Calculated properties

With HSE06, we obtain for a nearest-neighbor Fe_{i}–Zn_{Si} pair in diamond cubic elemental silicon (Fd-3m) (charge -1, spin 3/2, about C3v symmetry, nucleus: Si with 3 Si at 2.34 to 2.37 Å, 1 Zn at 2.42 Å and 1 Fe at 2.65 Å, 2.65 Å from the atom with the most spin, mean of 3 alike) (remark: the isotropic part lacks core polarization) a smallest-magnitude principal value of the ²⁹Si hyperfine tensor of -9.95 MHz, an intermediate-magnitude principal value of the ²⁹Si hyperfine tensor of -10.4 MHz and a ²⁹Si A-tensor eigenvalue of greatest magnitude of -14.1 MHz.